Simulation summary

Within HISS, a vacant silicon site (Va(Si)) in beta-trisilicon tetranitride in P63/m, No. 176 (overall spin moment 0 μB when the defect charge is -2, 1 μB when it is -3) (remark: this method missed its lab check) is found to have an ε(3-/2-) − Ev of 3.40 eV and an Ec − ε(3-/2-) of 3.23 eV. Within r²SCAN+rVV10, EtOH adsorbed on GaN(0001), with NH2 on three in four of the top Ga atoms and NH3 on the rest (molecularly adsorbed at 0.95 per nm²) (remark: not checked against measurements; the slab has an unscreened polarization field) is found to have an adsorption energy (negative if bound) of -0.48 eV. HfO2 in the tetragonal P42/nmc structure with Mg replacing 3.12% of the cations, charge-balanced by vacancies on 1.56% of the O sites (εxx = εyy = -2% referred to the polar phase's (111) plane, this phase's own lowest-energy orientation, one SQS realization, Hf31MgO63) was studied in r²SCAN+rVV10 (remark: the tetragonal cell is distorted, and is tetragonal only on average), where its mean Born charge of magnesium equals 2.23 e, its mean Born charge of hafnium equals 5.19 e and its mean Born charge of oxygen equals -2.59 e. Zn(hfac) adsorbed on Ir(111) (hfac: hexafluoroacetylacetonate) was studied in optB88-vdW//rev-vdW-DF2 (remark: the same calculation in rev-vdW-DF2 missed its lab check), where its ΔEf (vs. Zn(s), H2O(g), CH4(g), HF(g), H2(g)) equals 7.27 eV. the gas-phase dissociative electron attachment e⁻ + ZnMe2(SMe2) → ZnMe(SMe2)⁻ (as loosely held pieces) + CH3 was studied in r²SCAN-D4//ωB97X-D3(BJ) (remark: not checked against measurements), where its thermochemical threshold at 0 K equals 2.22 eV. the aqueous equilibrium [Hf(HPO4)(OH)2(H2O)3] + H3PO4 ⇌ [Hf(HPO4)(H2PO4)(OH)(H2O)3] + H2O (ligand, in any protonation state: phosphate) was studied in ωB97M-V/SMD//B3LYP-D4 with no outer waters (remark: not checked against measurements, and ωB97M-V/SMD's mean absolute error on binding constants is 8.1 log units), where its log K at 25 °C equals 10.0 and its standard reaction Gibbs energy at 25 °C equals -57.2 kJ mol⁻¹. Within ωB97X-D3(BJ), the gas-phase ligand exchange Cu(acac)2 + SiH3N(CH3)2 → Cu(N(CH3)2)(acac) + SiH3OC(CH3)(CHC(CH3)(O)) (acac: acetylacetonate) is found to have a Cu-N distance (new bond, first product) of 1.81 Å, a Mayer bond order (MBO) of the newly formed Cu–N bond in the first product of 1.02 and a Hirshfeld atomic charge of copper in product 1 of 0.49 e. Within DFT-LDA, hexagonal wurtzite Al0.75Sc0.25N with a cation-site Mg fraction of 4.17% and an anion-site O fraction of 4.17% (cell and ions relaxed to zero stress, one Al34Sc12Mg2N46O2 SQS cell, single ferroelectric domain) (remark: not checked against measurements) is found to have a 33 component of the piezoelectric stress tensor e of 2.59 C/m², a 31 component of the piezoelectric stress tensor e of -0.82 C/m², a 15 component of the piezoelectric stress tensor e of -0.31 C/m² and an e31,f of -2.44 C/m².